First-principles data

DFT-r2SCAN gives Ca7ZnTi8O24 [R3] a ΔH_f of -3.32 eV atom⁻¹. r²SCAN+rVV10 gives NaLi3N (sodium lithium nitride) [R3m, #160] a ΔH_f of -0.26 eV atom⁻¹. DFT-r2SCAN gives Nb2CoB4 (niobium cobalt boride) [C2/m, #12] a ΔH_f of -0.71 eV atom⁻¹. DFT-r2SCAN predicts that Li4TlTe3 (lithium thallium telluride) [P4/mmm, #123] has a ΔH_f of -0.88 eV atom⁻¹.